* Ru(OH) adsorbed on Ru(10-11): rev-vdW-DF2 minimum Ru(ads)-Ru(surf) bond distance 2.42 Å, r(Ru–O) within the adsorbate 1.87 Å, r(O–H) within the adsorbate 0.98 Å